First-principles data

Calculations on an O atom (bonded to 1 Ga and 2 Zn; 1.80 Å from the defect) at interstitial H (charge -1; as a hydroxyl; nearest metals Zn at 2.1 Å, Ga at 2.4 Å, In at 2.5 Å, Zn at 2.6 Å and Zn at 2.7 Å) in am-InGaZnO₄ with LAK on r²SCAN geometries (remark: such values missed their lab check; a learned potential made the glass; metals trap two of the electrons, and in HSE06 such forms are almost never as stable as charge +1; includes a lasting rearrangement of the glass) yield a C_Q (e²qQ/h) of ¹⁷O of 4.75 MHz.